Relaxed structures from a DFT study of Al(CH3)3Cl adsorbed on Rh(100)

They can include metastable forms and reference structures, such as a clean host or a free molecule. Learned potentials proposed many of the starting structures, and made any amorphous part.

A slab (AlC3ClH9Rh80), relaxed in rev-vdW-DF2 with the first 48 atoms held:
94
Lattice="10.7803 0 0 0 10.7803 0 0 0 27.5" pbc="T T F"
Rh 0 0 6
Rh 2.695 0 6
Rh 5.39 0 6
Rh 8.085 0 6
Rh 0 2.695 6
Rh 2.695 2.695 6
Rh 5.39 2.695 6
Rh 8.085 2.695 6
Rh 0 5.39 6
Rh 2.695 5.39 6
Rh 5.39 5.39 6
Rh 8.085 5.39 6
Rh 0 8.085 6
Rh 2.695 8.085 6
Rh 5.39 8.085 6
Rh 8.085 8.085 6
Rh 1.347 1.347 7.906
Rh 4.043 1.347 7.906
Rh 6.738 1.347 7.906
Rh 9.433 1.347 7.906
Rh 1.347 4.043 7.906
Rh 4.043 4.043 7.906
Rh 6.738 4.043 7.906
Rh 9.433 4.043 7.906
Rh 1.347 6.738 7.906
Rh 4.043 6.738 7.906
Rh 6.738 6.738 7.906
Rh 9.433 6.738 7.906
Rh 1.347 9.433 7.906
Rh 4.043 9.433 7.906
Rh 6.738 9.433 7.906
Rh 9.433 9.433 7.906
Rh 0 0 9.811
Rh 2.695 0 9.811
Rh 5.39 0 9.811
Rh 8.085 0 9.811
Rh 0 2.695 9.811
Rh 2.695 2.695 9.811
Rh 5.39 2.695 9.811
Rh 8.085 2.695 9.811
Rh 0 5.39 9.811
Rh 2.695 5.39 9.811
Rh 5.39 5.39 9.811
Rh 8.085 5.39 9.811
Rh 0 8.085 9.811
Rh 2.695 8.085 9.811
Rh 5.39 8.085 9.811
Rh 8.085 8.085 9.811
Rh 6.743 1.345 11.736
Rh 9.432 1.349 11.734
Rh 1.354 1.356 11.742
Rh 4.04 1.353 11.74
Rh 1.355 4.035 11.738
Rh 9.421 4.032 11.738
Rh 6.733 4.051 11.747
Rh 1.346 6.737 11.722
Rh 4.045 6.731 11.732
Rh 6.735 6.737 11.732
Rh 9.434 6.738 11.721
Rh 1.345 9.435 11.722
Rh 4.042 9.434 11.722
Rh 6.742 9.427 11.719
Rh 9.437 9.433 11.722
Rh 4.056 4.035 11.763
Rh 2.668 5.415 13.541
Rh 8.109 5.412 13.548
Rh 2.693 8.088 13.547
Rh 5.392 8.101 13.547
Rh 5.382 10.754 13.542
Rh 8.096 10.754 13.547
Rh 2.657 2.679 13.642
Rh 5.37 2.688 13.57
Rh 8.122 2.708 13.608
Rh 10.776 2.694 13.558
Rh 5.398 5.43 13.63
Rh 10.778 5.393 13.551
Rh 0.002 8.083 13.553
Rh 8.09 8.085 13.55
Rh 0.002 10.775 13.555
Rh 2.688 10.757 13.551
H 3.012 3.587 15.392
H 4.448 5.431 15.424
H 6.329 5.167 15.619
Cl 6.568 2.227 15.673
H 3.453 1.779 15.75
C 5.338 5.301 16.121
C 3.232 2.782 16.167
H 5.397 6.232 16.702
H 2.337 2.705 16.802
Al 4.937 3.52 16.954
C 5.415 3.127 18.814
H 5.34 2.051 19.036
H 6.442 3.447 19.045
H 4.741 3.653 19.51

A slab (AlC3ClH9Rh80), relaxed in rev-vdW-DF2 with the first 48 atoms held:
94
Lattice="10.7803 0 0 0 10.7803 0 0 0 27.5" pbc="T T F"
Rh 0 0 6
Rh 2.695 0 6
Rh 5.39 0 6
Rh 8.085 0 6
Rh 0 2.695 6
Rh 2.695 2.695 6
Rh 5.39 2.695 6
Rh 8.085 2.695 6
Rh 0 5.39 6
Rh 2.695 5.39 6
Rh 5.39 5.39 6
Rh 8.085 5.39 6
Rh 0 8.085 6
Rh 2.695 8.085 6
Rh 5.39 8.085 6
Rh 8.085 8.085 6
Rh 1.347 1.347 7.906
Rh 4.043 1.347 7.906
Rh 6.738 1.347 7.906
Rh 9.433 1.347 7.906
Rh 1.347 4.043 7.906
Rh 4.043 4.043 7.906
Rh 6.738 4.043 7.906
Rh 9.433 4.043 7.906
Rh 1.347 6.738 7.906
Rh 4.043 6.738 7.906
Rh 6.738 6.738 7.906
Rh 9.433 6.738 7.906
Rh 1.347 9.433 7.906
Rh 4.043 9.433 7.906
Rh 6.738 9.433 7.906
Rh 9.433 9.433 7.906
Rh 0 0 9.811
Rh 2.695 0 9.811
Rh 5.39 0 9.811
Rh 8.085 0 9.811
Rh 0 2.695 9.811
Rh 2.695 2.695 9.811
Rh 5.39 2.695 9.811
Rh 8.085 2.695 9.811
Rh 0 5.39 9.811
Rh 2.695 5.39 9.811
Rh 5.39 5.39 9.811
Rh 8.085 5.39 9.811
Rh 0 8.085 9.811
Rh 2.695 8.085 9.811
Rh 5.39 8.085 9.811
Rh 8.085 8.085 9.811
Rh 1.346 1.343 11.724
Rh 4.045 1.342 11.723
Rh 6.74 1.353 11.739
Rh 9.42 1.359 11.743
Rh 1.348 4.045 11.733
Rh 4.042 4.042 11.725
Rh 6.74 4.041 11.748
Rh 1.348 6.742 11.732
Rh 4.042 6.742 11.725
Rh 6.742 6.733 11.736
Rh 1.347 9.432 11.731
Rh 4.042 9.434 11.727
Rh 6.736 9.434 11.727
Rh 9.434 9.43 11.73
Rh 9.431 4.044 11.751
Rh 9.427 6.723 11.753
Rh 0.023 2.683 13.539
Rh 2.698 2.69 13.547
Rh 5.364 2.688 13.548
Rh 2.702 5.391 13.547
Rh 5.367 5.398 13.545
Rh 2.693 0.001 13.555
Rh 8.094 2.642 13.619
Rh 0.032 5.398 13.619
Rh 8.084 5.438 13.603
Rh 0.002 8.092 13.556
Rh 2.7 8.092 13.554
Rh 5.389 8.088 13.556
Rh 8.08 8.105 13.555
Rh 0.001 10.776 13.555
Rh 5.388 10.775 13.557
Rh 8.085 10.761 13.558
Cl 7.724 3.96 15.742
H 0.051 4.112 15.748
C 0.032 5.225 15.712
H 9.886 5.767 15.965
H 0.906 5.644 16.226
H 10.341 1.743 16.475
Al 9.465 4.038 17.252
C 10.194 2.238 17.451
H 9.509 1.603 18.037
H 0.386 2.243 17.971
H 8.561 6.253 18.212
C 9.02 5.345 18.631
H 9.917 5.651 19.192
H 8.31 4.917 19.356

A slab (AlC3ClH9Rh80), relaxed in rev-vdW-DF2 with the first 48 atoms held:
94
Lattice="10.7803 0 0 0 10.7803 0 0 0 27.5" pbc="T T F"
Rh 0 0 6
Rh 2.695 0 6
Rh 5.39 0 6
Rh 8.085 0 6
Rh 0 2.695 6
Rh 2.695 2.695 6
Rh 5.39 2.695 6
Rh 8.085 2.695 6
Rh 0 5.39 6
Rh 2.695 5.39 6
Rh 5.39 5.39 6
Rh 8.085 5.39 6
Rh 0 8.085 6
Rh 2.695 8.085 6
Rh 5.39 8.085 6
Rh 8.085 8.085 6
Rh 1.347 1.347 7.906
Rh 4.043 1.347 7.906
Rh 6.738 1.347 7.906
Rh 9.433 1.347 7.906
Rh 1.347 4.043 7.906
Rh 4.043 4.043 7.906
Rh 6.738 4.043 7.906
Rh 9.433 4.043 7.906
Rh 1.347 6.738 7.906
Rh 4.043 6.738 7.906
Rh 6.738 6.738 7.906
Rh 9.433 6.738 7.906
Rh 1.347 9.433 7.906
Rh 4.043 9.433 7.906
Rh 6.738 9.433 7.906
Rh 9.433 9.433 7.906
Rh 0 0 9.811
Rh 2.695 0 9.811
Rh 5.39 0 9.811
Rh 8.085 0 9.811
Rh 0 2.695 9.811
Rh 2.695 2.695 9.811
Rh 5.39 2.695 9.811
Rh 8.085 2.695 9.811
Rh 0 5.39 9.811
Rh 2.695 5.39 9.811
Rh 5.39 5.39 9.811
Rh 8.085 5.39 9.811
Rh 0 8.085 9.811
Rh 2.695 8.085 9.811
Rh 5.39 8.085 9.811
Rh 8.085 8.085 9.811
Rh 1.349 1.346 11.745
Rh 4.037 1.346 11.737
Rh 6.736 1.349 11.726
Rh 9.437 1.342 11.734
Rh 1.348 4.044 11.724
Rh 4.047 4.04 11.723
Rh 6.737 4.044 11.726
Rh 9.428 4.044 11.723
Rh 1.344 6.74 11.736
Rh 4.046 6.738 11.721
Rh 6.739 6.738 11.727
Rh 9.433 6.744 11.735
Rh 4.031 9.447 11.741
Rh 6.74 9.433 11.728
Rh 1.346 9.432 11.754
Rh 9.452 9.437 11.758
Rh 2.705 2.723 13.548
Rh 10.77 2.72 13.542
Rh 2.7 5.387 13.548
Rh 10.778 5.376 13.546
Rh 2.721 8.062 13.543
Rh 5.408 0.001 13.557
Rh 8.065 0.004 13.556
Rh 10.727 0.013 13.613
Rh 5.396 2.698 13.556
Rh 8.08 2.697 13.555
Rh 5.389 5.392 13.554
Rh 8.079 5.387 13.554
Rh 10.754 8.043 13.627
Rh 5.396 8.083 13.553
Rh 8.065 8.083 13.554
Rh 2.751 10.773 13.621
H 1.085 8.235 15.256
Cl 1.39 0.342 15.643
H 10.095 8.812 15.845
C 0.18 8.139 15.939
H 3.559 8.369 16.2
H 10.738 7.118 16.265
C 3.231 8.654 17.22
Al 1.359 9.249 17.225
H 3.919 9.441 17.569
H 3.386 7.772 17.864
H 10.208 10.453 18.454
C 0.393 10.013 18.751
H 0.982 0.02 19.246
H 0.182 9.24 19.507

A slab (AlC3ClH9Rh80), relaxed in rev-vdW-DF2 with the first 48 atoms held:
94
Lattice="10.7803 0 0 0 10.7803 0 0 0 27.5" pbc="T T F"
Rh 0 0 6
Rh 2.695 0 6
Rh 5.39 0 6
Rh 8.085 0 6
Rh 0 2.695 6
Rh 2.695 2.695 6
Rh 5.39 2.695 6
Rh 8.085 2.695 6
Rh 0 5.39 6
Rh 2.695 5.39 6
Rh 5.39 5.39 6
Rh 8.085 5.39 6
Rh 0 8.085 6
Rh 2.695 8.085 6
Rh 5.39 8.085 6
Rh 8.085 8.085 6
Rh 1.347 1.347 7.906
Rh 4.043 1.347 7.906
Rh 6.738 1.347 7.906
Rh 9.433 1.347 7.906
Rh 1.347 4.043 7.906
Rh 4.043 4.043 7.906
Rh 6.738 4.043 7.906
Rh 9.433 4.043 7.906
Rh 1.347 6.738 7.906
Rh 4.043 6.738 7.906
Rh 6.738 6.738 7.906
Rh 9.433 6.738 7.906
Rh 1.347 9.433 7.906
Rh 4.043 9.433 7.906
Rh 6.738 9.433 7.906
Rh 9.433 9.433 7.906
Rh 0 0 9.811
Rh 2.695 0 9.811
Rh 5.39 0 9.811
Rh 8.085 0 9.811
Rh 0 2.695 9.811
Rh 2.695 2.695 9.811
Rh 5.39 2.695 9.811
Rh 8.085 2.695 9.811
Rh 0 5.39 9.811
Rh 2.695 5.39 9.811
Rh 5.39 5.39 9.811
Rh 8.085 5.39 9.811
Rh 0 8.085 9.811
Rh 2.695 8.085 9.811
Rh 5.39 8.085 9.811
Rh 8.085 8.085 9.811
Rh 1.342 1.343 11.744
Rh 4.039 1.35 11.728
Rh 6.739 1.349 11.728
Rh 9.438 1.344 11.744
Rh 1.35 4.039 11.727
Rh 4.044 4.044 11.728
Rh 6.736 4.048 11.73
Rh 9.431 4.043 11.729
Rh 1.351 6.74 11.727
Rh 4.047 6.738 11.732
Rh 6.739 6.74 11.74
Rh 9.43 6.741 11.736
Rh 1.34 9.444 11.745
Rh 4.041 9.432 11.73
Rh 6.742 9.43 11.738
Rh 9.438 9.438 11.747
Rh 5.383 0.005 13.549
Rh 8.062 0.01 13.543
Rh 0.004 5.385 13.546
Rh 0.008 8.066 13.543
Rh 2.712 0 13.556
Rh 0 2.716 13.553
Rh 2.699 2.699 13.556
Rh 5.392 2.695 13.556
Rh 8.082 2.703 13.552
Rh 2.693 5.391 13.556
Rh 5.386 5.387 13.556
Rh 8.086 5.388 13.556
Rh 2.703 8.082 13.554
Rh 5.389 8.086 13.556
Rh 8.085 8.085 13.628
Rh 0.012 10.776 13.646
C 8.317 8.265 15.701
H 9.219 7.65 15.898
H 8.402 9.358 15.86
H 1.102 7.734 15.961
Cl 10.556 0.246 16.079
H 7.462 7.875 16.268
C 0.781 7.857 17.015
Al 10.085 9.122 17.197
H 0.537 6.854 17.4
H 1.661 8.225 17.569
H 8.201 10.225 18.563
C 9.027 9.532 18.783
H 8.594 8.619 19.22
H 9.656 10.001 19.556

A slab (AlC3ClH9Rh80), relaxed in rev-vdW-DF2 with the first 48 atoms held:
94
Lattice="10.7803 0 0 0 10.7803 0 0 0 27.5" pbc="T T F"
Rh 0 0 6
Rh 2.695 0 6
Rh 5.39 0 6
Rh 8.085 0 6
Rh 0 2.695 6
Rh 2.695 2.695 6
Rh 5.39 2.695 6
Rh 8.085 2.695 6
Rh 0 5.39 6
Rh 2.695 5.39 6
Rh 5.39 5.39 6
Rh 8.085 5.39 6
Rh 0 8.085 6
Rh 2.695 8.085 6
Rh 5.39 8.085 6
Rh 8.085 8.085 6
Rh 1.347 1.347 7.906
Rh 4.043 1.347 7.906
Rh 6.738 1.347 7.906
Rh 9.433 1.347 7.906
Rh 1.347 4.043 7.906
Rh 4.043 4.043 7.906
Rh 6.738 4.043 7.906
Rh 9.433 4.043 7.906
Rh 1.347 6.738 7.906
Rh 4.043 6.738 7.906
Rh 6.738 6.738 7.906
Rh 9.433 6.738 7.906
Rh 1.347 9.433 7.906
Rh 4.043 9.433 7.906
Rh 6.738 9.433 7.906
Rh 9.433 9.433 7.906
Rh 0 0 9.811
Rh 2.695 0 9.811
Rh 5.39 0 9.811
Rh 8.085 0 9.811
Rh 0 2.695 9.811
Rh 2.695 2.695 9.811
Rh 5.39 2.695 9.811
Rh 8.085 2.695 9.811
Rh 0 5.39 9.811
Rh 2.695 5.39 9.811
Rh 5.39 5.39 9.811
Rh 8.085 5.39 9.811
Rh 0 8.085 9.811
Rh 2.695 8.085 9.811
Rh 5.39 8.085 9.811
Rh 8.085 8.085 9.811
Rh 4.044 1.342 11.737
Rh 6.724 1.335 11.741
Rh 1.35 1.352 11.723
Rh 9.432 1.351 11.721
Rh 1.346 4.042 11.726
Rh 4.041 4.041 11.726
Rh 6.738 4.045 11.728
Rh 9.433 4.043 11.727
Rh 1.346 6.733 11.723
Rh 4.048 6.742 11.734
Rh 9.427 6.738 11.735
Rh 1.346 9.433 11.724
Rh 4.044 9.434 11.745
Rh 9.431 9.429 11.736
Rh 6.733 6.757 11.758
Rh 6.738 9.431 11.754
Rh 0.003 0.005 13.548
Rh 2.668 0.01 13.548
Rh 8.108 0.025 13.543
Rh 0.014 8.083 13.546
Rh 2.67 8.075 13.542
Rh 5.398 0.056 13.621
Rh 2.692 2.701 13.556
Rh 5.389 2.713 13.557
Rh 8.087 2.7 13.553
Rh 10.779 2.694 13.554
Rh 0.004 5.384 13.553
Rh 2.693 5.385 13.555
Rh 5.386 5.369 13.556
Rh 8.087 5.369 13.554
Rh 5.378 8.032 13.613
Rh 8.127 8.059 13.627
H 7.936 9.17 15.26
Cl 5.05 9.473 15.644
H 7.361 7.395 15.839
C 8.034 8.259 15.935
H 7.792 0.86 16.233
H 9.055 8.038 16.262
C 7.515 0.515 17.249
Al 6.918 9.424 17.227
H 6.733 1.198 17.616
H 8.403 0.657 17.888
H 5.713 7.477 18.428
C 6.151 8.438 18.738
H 5.362 9.021 19.238
H 6.922 8.219 19.495
